Simulation summary

HSE06 run on rhombohedral YScPd4Sn2 (R-3m, rhombohedral), (11-20) facet, 9.3 Å thick film finished: density of states within about 0.2 eV of the Fermi energy = 0.464 states/eV per atom
optB88-vdW run on cubic AuZnGe (F-43m, cubic), (110) facet, 8.6 Å thick film (remark: doubtful) finished: density of states within about 0.2 eV of the Fermi energy = 0.420 states/eV per atom
GGA-PBEsol run on monoclinic V6Mo (C2/m, monoclinic), (100) facet, 13.3 Å thick film finished: density of states within about 0.2 eV of the Fermi energy = 1.455 states/eV per atom
BLYP run on hexagonal Ba2Ga3Si (P-6m2, hexagonal) finished: density of states within about 0.2 eV of the Fermi energy = 0.589 states/eV per atom
BEEF-vdW run on orthorhombic Nb11Mo (Cmmm, orthorhombic), (010) facet, 20.8 Å thick film finished: density of states within about 0.2 eV of the Fermi energy = 1.383 states/eV per atom
GGA-PBEsol run on Au2In, slab cut parallel to the (101) plane, approximately 9 Å thick (remark: doubtful) finished: density of states within about 0.2 eV of the Fermi energy = 0.372 states/eV per atom
LDA run on orthorhombic HfCoAl2 (Cmcm, orthorhombic), (001) facet, 9.9 Å thick film finished: density of states within about 0.2 eV of the Fermi energy = 0.526 states/eV per atom
GGA-PBEsol run on TiVInC (P63mc), (11-20) surface, 7.6 Å film finished: density of states within about 0.2 eV of the Fermi energy = 0.684 states/eV per atom
HSE06 run on rhombohedral IrRh2NiAl4 (R-3m, rhombohedral), (10-10) facet, 3.6 Å thick film finished: density of states within about 0.2 eV of the Fermi energy = 0.229 states/eV per atom
BEEF-vdW run on tetragonal Ta4GeSi (P4/mcc, tetragonal), (101) facet, 7.9 Å thick film finished: density of states within about 0.2 eV of the Fermi energy = 0.818 states/eV per atom
HSE12s run on LaAg2Al2 (I4/mmm), (100) surface, 9.0 Å film finished: density of states within about 0.2 eV of the Fermi energy = 0.606 states/eV per atom
HSE06 run on orthorhombic ScZr2Bi (Cmcm, orthorhombic), (001) facet, 4.3 Å thick film finished: density of states within about 0.2 eV of the Fermi energy = 0.924 states/eV per atom